Within PBEsol, a neutral Sb-on-Ga antisite (site 3 of 6) in Ga6AlAs6Sb [P1] (28-atom cell) is found to have a mean outward shift of the defect site's first shell of neighbours of 0.247 Å and a largest shift of a host atom of 0.474 Å.
Within PBEsol, a neutral tin-on-germanium antisite in GeO<sub>4</sub>Sn [Pmn2<sub>1</sub>, orthorhombic] (24-site supercell) is found to have a mean outward shift of the defect site's first shell of neighbours of 0.108 Å and a largest shift of a host atom of 0.137 Å.